Simulation summary

[r2SCAN meta-GGA] Na2NiO2 (Immm), neutral Na-on-Ni antisite, pure-element reservoirs, 35-atom supercell: formation enthalpy = 0.85 eV